DFT results

zinc blende SiGe, zinc at the silicon position (Zn_{Si}), alloy with ordered site occupancy, spin-only moment 2 μ_B at charge state 0, 1 μ_B at charge state -1
functional: HSE06
remark: the spin is unsure; depends on the cell's size
offset ΔQ of the potential energy curve minima for charge states 0 and -1: 1.32 amu^½ Å
maximum atomic displacement between charge states 0 and -1: 0.06 Å

Ni(EtCp)2 adsorbed on Ni/Si-terminated NiSi(111) precovered with 3.9 CH3 per nm², 1.54 nm² cell
functional: RPBE//rev-vdW-DF2
remark: the same calculation in rev-vdW-DF2 missed its lab check on clean surfaces
energy of adsorption (negative = exothermic): 0.36 eV
ΔΔE_ads vs. clean surface (positive = weaker binding): 0.95 eV

H_i near the o-HfO2(100)/a-SiO2 interface, z = 1.5 Å into a-SiO2 (z = 0 at interface 2), nearest bonded atoms 1 O at q = +1, 1 Hf and 1 Si at q = -1
functional: HSE06
remark: one site in one model; shallow levels aren't counted; its depth differs with its charge
thermodynamically stable charge state at E_F = E_VBM of orthorhombic HfO2: 1 e
q_stable at E_F = E_CBM of orthorhombic HfO2: -1 e

amorphous In-Ga-Zn oxide (In:Ga:Zn = 1:2:1), O vacancy holding one H (charge 0; as H on metal; the missing O was bonded to 1 In, 1 Ga and 1 Zn; nearest metals Ga at 1.8 Å, Zn at 2.2 Å, In at 2.5 Å, Zn at 3.2 Å and Ga at 3.2 Å)
functional: HSE06 on r2SCAN geometries
remark: not checked against measurements; a learned potential made the glass; this form is never the stable one in HSE06
In, Ga and H hyperfine-induced ESR width (SD of the full spectrum about its centre): 118.1 mT
second-moment width √M_2 of the full In, Ga and H ESR hyperfine envelope omitting the nucleus with the largest share of M_2: 10.5 mT
spin participation number divided by the number of atoms in the cell (N ≈ 170): 0.026